TlSe-type InGaTe<sub>2</sub> [I4/mcm] was studied in LDA, where its energy relative to the P3m1 phase equals 23.27 meV/atom. Fe<sub>3</sub>TeO<sub>6</sub> [R3] was studied in HSE06, where its net magnetic moment μ equals 0.4 μB/atom. Within PBEsol, Hg2Cd [I4/mmm] (remark: doubtful) is found to have a lattice constant c of 8.719 angstrom and an avg. NN distance r<sub>NN</sub> of 2.906 angstrom. Measurements on it find a = 3.965, c = 8.607 Å (C11b). Within PBEsol, GaAlAsSb [R3m] (uniaxial strain ε = -1% along [0001]) is found to have a mean strain normal to the load axis of 0.210 %. Within PBEsol, WVSn<sub>2</sub>S<sub>8</sub> [C2/m] (uniaxial strain ε = +0.75% along [010]) is found to have a density of states N(E) averaged over approximately E<sub>F</sub> ± 0.4 eV of 0.470 states/eV per atom, a strain energy E<sub>s</sub> of 0.029 meV/atom and an axial stress under uniaxial loading (tensile positive) of 0.221 GPa. Within PBE, HfNbV<sub>2</sub>O<sub>8</sub> [P2] (FM state) is found to have a volume of 13 Å3/atom. Within LDA, Sc2InAl2N5 [R-3m] is found to have a hole effective mass m<sub>h</sub>* harmonically averaged over directions of 0.647 m_0. calcite-type indium borate (-4.5% (10-10) biaxial strain) was studied in HSE06@PBE, where its calculated min. direct gap equals 5.439 eV. Within PBE+D3(BJ), Zr<sub>2</sub>Sn<sub>3</sub>Se<sub>10</sub> [C2/m] (+2% (100) biaxial strain) is found to have a maximum first-shell bond length around selenium of 2.786 angstrom and a perpendicular strain ε<sub>⊥</sub> along the (100) normal of -1.993 %. Within HSE06, wurtzite aluminum antimonide is found to have a calculated min. direct gap of 1.559 eV. Measurements on AlSb (zincblende, F-43m) find a smallest direct gap of 2.22 eV (298 K, electroreflectance). Within LDA, Hg2AsBr [R3m] is found to have a volume of 30 Å3/atom. Zr<sub>2</sub>NbCN<sub>2</sub> [Immm] was studied in PET-MAD-S 1.6 (machine-learned potential) (remark: without LO-TO splitting), where its top zone-centre optical mode equals 592 cm-1.